Calculated properties

BiCdSe2I (space group C2/m, no. 12) by r2SCAN+rVV10 => electrons per atom (filled shells, Bi 6s) 1.9, band centre from the valence band top (filled shells, Bi 6s) -10.18 eV, electrons per atom (filled shells, Bi 6p) 2.3, electrons per atom (filled shells, Cd 4d) 10, band centre from the valence band top (filled shells, Cd 4d) -8.01 eV, electrons per atom (filled shells, Se 4p) 4.7
MnP-type nickel monosilicide (space group Pnma, no. 62) by r²SCAN => electrons per atom (filled shells, Ni 3d) 8.9, band centre from the Fermi level (filled shells, Ni 3d) -3.09 eV, electrons per atom (filled shells, Si 3p) 2.9, band centre from the Fermi level (filled shells, Si 3p) -4.78 eV